Calculated properties

DFT-PBEsol predicts that Nb_3 cluster on bare TaN(100) with a distorted cubic structure of the substrate (lowest flat-lying form) (remark: a soft, vacancy-free slab, unlike the real crystal) has a minimum intra-cluster Nb-Nb bond length of 2.55 Å, a shortest distance to a surface N atom of 2.01 Å, a sum of the Bader charges of the cluster atoms of 0.86 e, a μ$_{spin}$(cluster), Hirshfeld of 0.0 Bohr magnetons and an E$_{adh}$ (vs. isolated cluster at its as-adsorbed geometry, positive if bound) of 11.59 eV.
r²SCAN+rVV10 gives supported Nb_5 cluster on bare β-phase Si$_3$N$_4$(0001) (lowest heaped or upright form) (remark: an atom lies within the surface; the surface is metastable, as it has a lower form) a minimum intra-cluster Nb-Nb bond length of 2.34 Å, a shortest distance to a surface N atom of 2.01 Å, a sum of the Bader charges of the cluster atoms of 5.07 e, a μ$_{spin}$(cluster), Hirshfeld of 1.6 Bohr magnetons and an E$_{adh}$ (vs. isolated cluster at its as-adsorbed geometry, positive if bound) of 23.38 eV.
r²SCAN+rVV10 gives the clean TiC(100) surface with an adsorbed Nb_3 cluster (lowest flat-lying form) a minimum intra-cluster Nb-Nb bond length of 2.63 Å, a shortest distance to a surface C atom of 2.10 Å, a sum of the Bader charges of the cluster atoms of 2.07 e, a μ$_{spin}$(cluster), Hirshfeld of 0.2 Bohr magnetons and an E$_{adh}$ (vs. isolated cluster at its as-adsorbed geometry, positive if bound) of 9.80 eV.
r²SCAN+rVV10 predicts that a 3-atom niobium nucleus on clean WC(0001) (W-terminated) (lowest flat-lying form) has a minimum intra-cluster Nb-Nb bond length of 2.38 Å, a shortest distance to a surface W atom of 2.49 Å, a sum of the Bader charges of the cluster atoms of 0.65 e, a μ$_{spin}$(cluster), Hirshfeld of 0.0 Bohr magnetons and an E$_{adh}$ (vs. isolated cluster at its as-adsorbed geometry, positive if bound) of 12.72 eV.
DFT-PBEsol gives a 3-atom niobium nucleus on clean TiN(111) (Ti-terminated) (lowest flat-lying form) (remark: includes a change of the slab's own moment; the slab's magnetism may be an artefact) a minimum intra-cluster Nb-Nb bond length of 2.61 Å, a shortest distance to a surface Ti atom of 2.62 Å, a sum of the Bader charges of the cluster atoms of -1.27 e, a μ$_{spin}$(cluster), Hirshfeld of 0.0 Bohr magnetons and an E$_{adh}$ (vs. isolated cluster at its as-adsorbed geometry, positive if bound) of 11.60 eV.
r²SCAN+rVV10 predicts that a 2-atom Nb nanocluster on the clean (10$\bar{1}$0) face of wurtzite-type ZnO (lowest flat-lying form) has a minimum intra-cluster Nb-Nb bond length of 2.55 Å, a shortest distance to a surface O atom of 1.93 Å, a sum of the Bader charges of the cluster atoms of 2.26 e, a μ$_{spin}$(cluster), Hirshfeld of 0.8 Bohr magnetons and an E$_{adh}$ (vs. isolated cluster at its as-adsorbed geometry, positive if bound) of 6.63 eV.
r²SCAN+rVV10 predicts that Nb_5 on Si(111):CH$_3$, one CH$_3$ per outermost Si atom (lowest flat-lying form) (remark: may include a change of the surface itself; the flat form isn't level) has a minimum intra-cluster Nb-Nb bond length of 2.17 Å, a shortest distance to a surface H atom of 2.18 Å, a sum of the Bader charges of the cluster atoms of 0.42 e, a μ$_{spin}$(cluster), Hirshfeld of 1.1 Bohr magnetons and an E$_{adh}$ (vs. isolated cluster at its as-adsorbed geometry, positive if bound) of 1.20 eV.
r²SCAN+rVV10 gives cluster of 5 Nb atoms on freestanding single-layer MoS$_2$ with one S vacancy per 16 top-layer S sites (lowest heaped or upright form) a minimum intra-cluster Nb-Nb bond length of 2.32 Å, a shortest distance to a surface S atom of 2.50 Å, a sum of the Bader charges of the cluster atoms of 2.04 e, a μ$_{spin}$(cluster), Hirshfeld of 0.9 Bohr magnetons and an E$_{adh}$ (vs. isolated cluster at its as-adsorbed geometry, positive if bound) of 7.95 eV.